DFT results

Compound; Case; Method; Remark; Result
NH2 on bare Si(111)-(2×2) featuring adatoms and rest atoms; non-dissociative adsorption, θ = 0.65 nm⁻²; r2SCAN+rVV10; the gap nearly closes, so it's sensitive to the cell and method; "shortest N-Si bond length between adsorbate and surface 1.73 Å; largest adsorption-induced change in N-H bond length -0.015 Å"
pyridine adsorbed on α-quartz SiO2(0001) with 9.7 F per nm²; non-dissociative adsorption, θ = 0.70 nm⁻²; r2SCAN+rVV10; -; shortest N-Si bond length between adsorbate and surface 2.05 Å